DFT results

At the PET-MAD-S 1.6 (machine-learned potential) level, the MgPtSc (001) surface [Pnma] (d_slab = 8.3 Å) shows a surface energy σ of 1.30 J/m2. At the WC level, the Ni3S2 (0001) surface [R32] (d_slab = 9.3 Å) (remark: doubtful: it includes the strain energy of another functional's geometry) shows a surface energy σ of 1.53 J/m2. At the DFT (PBEsol) level, the ordered In0.2Ga0.8As0.2Sb0.8 (11-20) surface [R3m] (d_slab = 6.5 Å) shows a surface energy σ of 0.52 J/m2. According to MACE-MPA-0 (machine-learned potential), the Mo2Ti3 (0001) surface [R-3m] (d_slab = 9.1 Å) has a surface energy σ of 2.08 J/m2. According to optPBE-vdW, the (110) surface of LaYInGa [P4mm] (13.0 Å film) (remark: doubtful: it includes the strain energy of another functional's geometry) has a surface energy σ of 0.96 J/m2. At the MS0 level, the (100) surface of TiRuSi [Pnma] (6.0 Å film) (remark: doubtful: it includes the strain energy of another functional's geometry) shows a surface energy σ of 2.80 J/m2. According to DFT (PBEsol), the GaIn2Mg5 (100) surface [I4/mmm] (d_slab = 4.5 Å) has a surface energy σ of 0.69 J/m2. At the HSE06 hybrid DFT level, the (100) surface of Zn5S2Te3 [I-4m2] (8.2 Å film) shows a surface energy σ of 0.28 J/m2.